DFT results

## BaCuFSe (space group P4/nmm), on the lattice of SrCuSeF
WC results
calculated lowest direct bandgap: 1.359 eV
experiment: BaCuFSe (P4/nmm): band gap 3.0 eV (298 K, bulk sample, undoped)

## AgGaS2 (space group R3m)
HSE06 results
calculated lowest direct bandgap: 1.887 eV
direction-averaged hole mass m_h (harmonic mean): 0.576 m₀
median energy of optical transitions: 6.152 eV
experiment: AgGaS2 (I-42d): band gap 2.56 eV

## Cl3F3GeSi (space group C2/m)
r²SCAN+D3(BJ) results
calculated lowest direct bandgap: 5.443 eV

## Sn4SO7 (space group R3)
r²SCAN results
calculated lowest direct bandgap: 0.922 eV

## Cs2I6Po (space group Fm-3m), +3% biaxial strain in the (110) plane
HSE12 results
calculated lowest direct bandgap: 2.775 eV

## C20H16Br2 (space group P-1), +1.5% biaxial strain in the (001) plane, other dimensions held
HSE06+D3 results
calculated lowest direct bandgap: 4.381 eV
strain energy E_s: -0.036 meV/atom
avg. in-plane stress (+ = tension): 0.293 GPa

## bronze-phase O2Ti
HSE06 results
calculated lowest direct bandgap: 4.635 eV
experiment: O2Ti (anatase, I41/amd): smallest direct gap 3.5 eV

## hexagonal-diamond Ge (space group P6_3/mmc)
HSE12s results
calculated lowest direct bandgap: 0.458 eV

## ordered Sn0.25Ge0.5Si0.25Te2 (space group P-4)
r²SCAN results
remark: doubtful: it relaxed to a cell whose proportions differ from the given one's by over 8%
calculated lowest direct bandgap: 0.775 eV

## C10H8As3O6Nb (space group C2)
rVV10 results
calculated lowest direct bandgap: 1.634 eV

## InNbO4 (space group P2/c)
evGW@r²SCAN results
calculated lowest direct bandgap: 5.553 eV
median energy of optical transitions: 9.602 eV

## ordered AlAs0.8Sb0.2 (space group Imm2)
HSE06 results
calculated lowest direct bandgap: 1.540 eV